Calculated properties

Within DFT (r2SCAN), rhombohedral ZrTaO3(BO3) in R3, no. 146 is found to have a clamped-ion dielectric permittivity ε(∞) of 4.26. Within DFT (r2SCAN), tetragonal PbS3 in P-42_1m, no. 113 is found to have a clamped-ion dielectric permittivity ε(∞) of 10.83.